compound & symmetry & case & method & remark & result \\
\hline
aluminium niobate & #15 & - & GGA-PBEsol & - & directional harmonic mean hole mass ⟨1/m$_h$*⟩⁻¹ 1.092 m₀; G$_{VRH}$ 97.39 GPa; Young's modulus E in the Hill approximation 256.1 GPa; ν$_{VRH}$ 0.315; isotropic aggregate V$_P$ 8.157 km s⁻¹ \\
Hf$_2$Zr$_3$S$_7$Se$_3$ & #8 & - & rev-vdW-DF2 & - & directional harmonic mean hole mass ⟨1/m$_h$*⟩⁻¹ 0.315 m₀ \\
calcium oxide CaO$_3$ & #41 & - & r²SCAN & - & directional harmonic mean hole mass ⟨1/m$_h$*⟩⁻¹ 1.981 m₀ \\
CdCl$_2$SSn & Cmcm & - & rev-vdW-DF2 & - & directional harmonic mean hole mass ⟨1/m$_h$*⟩⁻¹ 1.544 m₀ \\
ZrTeS4 & C2/m & sheet, 5 layers & r2SCAN+D3(BJ) & - & directional harmonic mean hole mass ⟨1/m$_h$*⟩⁻¹ 0.219 m₀ \\
RbSeS2 & P1 & - & optB88-vdW & - & directional harmonic mean hole mass ⟨1/m$_h$*⟩⁻¹ 0.975 m₀ \\
AcHO2 & P21/m & - & r²SCAN & doubtful & directional harmonic mean hole mass ⟨1/m$_h$*⟩⁻¹ 3.809 m₀ \\
MgCdSe2 & I-42d & - & GGA-PBEsol & - & directional harmonic mean hole mass ⟨1/m$_h$*⟩⁻¹ 0.344 m₀; G$_{VRH}$ 15.05 GPa; Young's modulus E in the Hill approximation 40.99 GPa; c$_{11}$ 60.41 GPa; c$_{12}$ 43.53 GPa; c$_{13}$ 43.78 GPa \\